crystal & case & method & remark & net growth per cycle (GPC) of Co at 300 °C [atoms/nm²] & net growth per cycle (GPC) of Co at 400 °C [atoms/nm²] \\
\hline
thermal ALD of cobalt films on Co(0001) from CoH(PF₃)₄, with (CH₃)₂NNH₂ as the second reactant & doses: 10 Pa for 2 s then 100 Pa for 10 s, with 5 s purges & a mean-field microkinetic model on optB88-vdW//rev-vdW-DF2 (worse than guessing on published processes) & this model missed its lab check; saturation is unsure, as dense layers rebuild the surface; no growth of Co, with solid C favoured; that may be false, as this functional puts deposition too far uphill; the precursor alone deposits more if its residues can form a compound & 0.036 & 0.00 \\